| compound | symmetry | system | method | remark | result |
|---|---|---|---|---|---|
| fluorinated β-phase Ga2O3(010) with 11.6 F per square nanometre | - | reaction Ga(CH3COO)2* + F* → Ga vacancy + GaF(CH3COO)2(g) at a top Ga atom (originally bonded to 3 F and 2 O), periodic surface cell, 1.37 nm² in area | ωB97M-V//r2SCAN+rVV10 | not checked against measurements; a state may be metastable; the surface is metastable, as it has a lower form | energy cost of releasing the etch product from the surface into the gas phase 6.07 eV |
| bare (111)-oriented Cu2O surface | - | ordered monolayer of the phosphonic acid C4H11O3P (R-PO(OH)2 → RPO3H* + H*, R = butyl, H* on a surface anion), Γ = 3.23 molecules nm⁻², 1/cell | optB88-vdW on rev-vdW-DF2 geometries | this kind of calculation missed its lab check; such changes were mostly too negative; a non-stoichiometric surface may be more stable; includes a rearrangement of the surface | WF shift vs. uncoated substrate (flat-band vacuum-level step) -0.89 eV |
| amorphous InGaZnO4 | - | O atom (bonded to 1 In, 1 Ga and 1 Zn at 1.80 to 2.18 Å), defect-free quenched configuration #1 | r2SCAN with semicore states | such values missed their lab check; a learned potential made the glass | ¹⁷O quadrupole coupling C_Q (eQV_zz/h) 4.64 MHz |
| Pt | Fm-3m | Bi on Pt's site at the top of the slip by 1/6[11-2] on (111) | PBEsol on r2SCAN geometries | not checked against measurements | ΔE_seg (site adjacent to the fault plane, nearest position, negative = segregation favored) -0.350 eV |
| amorphous In-Zn-O with In:Zn = 1:1 | - | In atom (bonded to 5 O; 3.06 Å from the defect) at an O vacancy holding one H (charge -1; as H on metal; the missing O was bonded to 2 In and 1 Zn; nearest metals In at 1.9 Å, Zn at 2.1 Å, In at 2.2 Å, In at 3.2 Å and Zn at 3.6 Å) | r2SCAN | such values missed their lab check, which had only other elements; a learned potential made the glass; the structure isn't a minimum in HSE06; it may ionize in a larger cell; metals trap two of the electrons, and in HSE06 such forms are almost never as stable as charge +1 | ¹¹⁵In NQCC (C_Q) -228 MHz; quadrupole asymmetry parameter η 0.62 |
| H-terminated Si(111) (initially one H per surface Si) with 5.2 H atoms per nm² replaced by Br | - | recoil ejection of SiBr from the surface, center-of-mass impulse on SiBr along the outward normal, with its Si atom 2.23 Å below the highest atom and 3 Si-Si bonds to the substrate, cell area 1.15 nm², T = 0 K | r2SCAN molecular dynamics | not checked against measurements | outward kinetic energy of the emitted silicon atom far from the surface, estimated for a recoil of 16.42 eV 0.19 eV; estimated outward kinetic energy of the ejected SiBr after a recoil of 17.34 eV 7.28 eV; estimated outward kinetic energy of the ejected SiBr after a recoil of 21.59 eV 13.08 eV |
| amorphous Ta2O5 with 4.7 OH groups per square nanometer | - | reaction O-H* + AlMe3 → O-AlMe2* + CH4 (first ligand exchange), slab model with a 1.27 nm² lateral cell | transition-state theory on r2SCAN+rVV10 | this method missed its lab check on barriers; one patch of a glass that a learned potential made | log10(k/s⁻¹) from the adsorbed state at 100 °C 10.1; log10(k/s⁻¹) from the adsorbed state at 200 °C 10.6; log10(k/s⁻¹) from the adsorbed state at 300 °C 10.9; log10(k/s⁻¹) from the adsorbed state at 400 °C 11.0 |
| Si–C bond hydrolysis of the low-k SiCOH model cluster Si(OH)2F-CH3 in liquid water | - | direct pathway with no adduct intermediate, in pure water, 3 extra water molecules treated explicitly | B3LYP-D4/C-PCM | this method missed its lab check | free energy difference at 25 °C between the two points that fix the ωB97M-V barrier (upper minus lower) 196.1 kJ mol⁻¹ |
| (001) surface of SnF4 | - | reaction Sn* + 4 F* + 2 CH4(g) → Sn vacancy + SnF2(CH3)2(g) + 2 HF(g) at a top Sn atom (originally bonded to 6 F), periodic surface cell, 1.65 nm² in area | r2SCAN+rVV10 | this method missed its lab check on which materials etch | ΔE_rxn per atom removed (overall reaction) 5.64 eV |
| vacancy-compensated Mg-doped Pca2₁ ZrO2, Mg on 3.12% of cation sites and vacancies on 1.56% of O sites | - | (001) thin film under +3% epitaxial strain, equal biaxial, one Zr31MgO63 SQS supercell, single-domain, Cartesian 1 along the longest lattice vector of the polar cell, 3 along +P with fluorite as the zero of polarization | r2SCAN | not checked against measurements | e33 -2.48 C m⁻²; e31 -4.48 C m⁻²; e32 -2.78 C m⁻²; e15 -0.75 C m⁻²; e24 0.40 C m⁻² |
| two-atom system of uncharged Ti and Ni in free space | - | zero of energy at infinitely separated atoms, lowest electronic state obtained | scalar-relativistic CCSD(T) | not checked against measurements | interatomic potential energy U(r) at r = 1.2 Å 19.91 eV; interatomic potential energy U(r) at r = 1.3 Å 10.51 eV; interatomic potential energy U(r) at r = 1.4 Å 5.045 eV; interatomic potential energy U(r) at r = 1.5 Å 2.230 eV; interatomic potential energy U(r) at r = 1.6 Å 0.135 eV |
| gaseous GaH(CH3)2 | - | - | ωB97X-D3(BJ) | - | molecular dipole moment 0.68 D |
| Si0.5Ge0.5(100)-(2×1), with one H on each dimer atom, after replacing 6.5 H per nm² by Cl | - | reaction H(surface) + HCl(g) → Cl(surface) + H2(g), periodic surface cell, 1.23 nm² in area | HSE06//r2SCAN+rVV10 | r2SCAN+rVV10 missed its lab check on metals; one random arrangement of the alloy | mean energy change of the reaction on going from zero to this coverage -0.50 eV; ΔEr averaged over the coverage interval starting at 4.9 nm⁻² and ending at this coverage -0.33 eV |
| amorphous Ga-Zn-O with Ga:Zn = 5:1 | - | 14 O atoms (those within 4 Å of the defect) at an O vacancy holding one H (charge -1; as H on metal; the missing O was bonded to 3 Ga; nearest metals Ga at 1.6 Å, Ga at 1.8 Å, Ga at 2.1 Å, Ga at 3.4 Å and Ga at 3.4 Å) | r2SCAN | not checked against measurements; a learned potential made the glass; metals trap two of the electrons, and in HSE06 such forms are almost never as stable as charge +1; without the cell's charged background, about 0.2 eV higher per unit of positive charge | initial-state contribution to the mean oxygen 1s binding-energy shift from the same atoms in the absence of the defect -0.16 eV |
| bare RuAl(110) | - | C atom (bonded to H, 2 C and Ru; one of 8 alike) of intact adsorbed RuCp2, coverage 1.00 per nm² | r2SCAN ΔSCF on r2SCAN+rVV10 geometries | not checked against measurements; at best metastable, as a reacted form is lower; the hole is probably overscreened in this small cell; a charge-transfer final state, so the main line may lie higher | C 1s XPS chemical shift vs. C bonded to H, 2 C and Ru in RuCp2 vapor with the work function of the adsorbate-free surface added -0.02 eV; final-state (screening) part of the C 1s shift (relative to C bonded to H, 2 C and Ru in gaseous RuCp2, after adding the adsorbate-free surface's work function) -1.36 eV |
| clean ruthenium (0001) surface | - | inhibitor layer of benzenethiol (bound by PhSH → C6H5* + S* + ½ H2), 1.57 nm² of surface per supercell | rev-vdW-DF2//r2SCAN+rVV10 | r2SCAN+rVV10 missed its lab check on layers' densities and losses; the first product reacted further; this form may be reached only by further steps | saturation coverage, until sites run out or further molecules gain over 2.0 eV less than the first 1.9 molecules per nm² |